Within r2SCAN on HSE06 geometries, the Cl(O)–Nb(Zr) complex in monoclinic ZrO2 (spin-1 defect with charge 0, at the oxygen site surrounded by 3 zirconium atoms at an average of 2.09 Å, symmetry close to C1) is found to have a total net spin on chlorine atoms of 0.05 electrons, a total net spin on niobium atoms of 1.37 electrons, a total net spin on oxygen atoms of 0.40 electrons and a total net spin on zirconium atoms of 0.17 electrons.